Computed values

Formula & Symmetry & System & Method & Result & experiment \\
\hline
MgPtO2(OH)2 & P21/c & - & DFT (r2SCAN) & bulk modulus B$_{0}$ 164 GPa & - \\
Mg$_{2}$Sn$_{2}$AsP$_{3}$ & #5 & - & r²SCAN+rVV10 & lowest antisite pair formation energy 0.87 eV & - \\
V2O(PO4) & I41/amd & - & DFT (r2SCAN) & formation energy from the elements -2.54 eV atom⁻¹ & - \\
Ra4Sr3O2(O2)5 & C2/c & - & hybrid DFT (HSE06) & formation energy from the elements -1.93 eV atom⁻¹ & - \\
Ti2MoSi & F-43m & - & DFT (r2SCAN) & V/N 14.9 Å^3/atom & - \\
BaSr3Hf2O7S & Cmmm & - & DFT (r2SCAN) & density 6.41 g/cm^3; formation energy with respect to competing phases 24 meV per atom; cohesive energy 6.43 eV atom⁻¹ & - \\
Mg3BiN & P63/mmc & - & hybrid DFT (HSE06) & calculated direct gap E$_{g}$^dir 0.09 eV; calculated SOC-corrected band gap 0.00 eV & - \\
PbTcO$_{3}$ & #74 & - & DFT (r2SCAN) & bulk modulus B$_{0}$ 191 GPa & - \\
NbTeI$_{3}$ & #13 & - & r²SCAN+rVV10 & density 5.59 g/cm^3; formation energy with respect to competing phases -17 meV per atom; cohesive energy 3.28 eV atom⁻¹ & - \\
Pd5B & P21/c & (010) surface & the study of adsorption in the RPA (on RPBE's orbitals and structures) & RPA energy of CO bound to a single surface atom minus that at its lowest-energy other site 0.20 eV & - \\
niobium nitride & #221 & - & DFT (r2SCAN) & density 6.97 g/cm^3; cohesive energy 6.34 eV atom⁻¹; D(E$_{F}$) 0.846 per eV per atom & NbN (fcc, Fm-3m): density = 8.47 g/cm³; NbN (phase not stated): cohesive energy = 7.51 eV per atom \\
Ba$_{3}$IrO$_{6}$ & #14 & - & r²SCAN+rVV10, with faces that a learned potential relaxed and DFT didn't & 5 nm particle formation energy from slabs optimized with a machine learning potential rather than DFT -2.202 eV atom⁻¹ & - \\
Mg4Rh5Hg2 & I4/mmm & (001) surface & RPBE & RPBE-calculated chlorine adsorption energy ΔE_Cl* -0.12 eV & - \\
Ir$_{3}$S$_{8}$ & #148 & - & hybrid DFT (HSE06) & calculated direct gap E$_{g}$^dir 0.89 eV & - \\
Co$_{4}$Pt$_{20}$BP$_{3}$ & #123 & - & DFT (r2SCAN) & shear modulus G 76 GPa; modulus of elasticity in tension 207 GPa & - \\
(01-1)-oriented Cu$_{5}$GaSi$_{2}$Se$_{8}$ surface & #1 & - & DFT (r2SCAN) & γ$_{surf}$ 0.36 J m⁻² & - \\
LaYB2O6 & P-1 & (100) surface & DFT (r2SCAN) & γ$_{surf}$ 0.99 J m⁻² & - \\
Mn$_{2}$TaWN$_{4}$ & #59 & - & DFT (r2SCAN) & magnetic moment per atom 0.00 Bohr magnetons per atom & - \\
RhPtB2 & C2/m & - & DFT (r2SCAN) & V/N 10.6 Å^3/atom & - \\
α-strontium metatantalate & - & - & hybrid DFT (HSE06) & formation energy from the elements -3.13 eV atom⁻¹ & - \\
(20-21)-oriented Cu$_{2}$NiGe surface & #164 & - & DFT (r2SCAN) & γ$_{surf}$ 1.20 J m⁻² & - \\
ZnIn$_{4}$As$_{4}$Te & #82 & - & hybrid DFT (HSE06) & calculated band gap 0.64 eV & - \\
hexagonal cadmium telluride & - & - & r²SCAN+rVV10 & shear modulus G 13 GPa; modulus of elasticity in tension 36 GPa & CdTe (F-43m): shear modulus = 14.2 GPa, Young's modulus = 36.5 GPa (polycrystal, 298 K, hot-pressed Irtran) \\
Cu$_{2}$MgSiSe$_{3}$S & #8 & - & hybrid DFT (HSE06) & formation energy from the elements -0.73 eV atom⁻¹ & - \\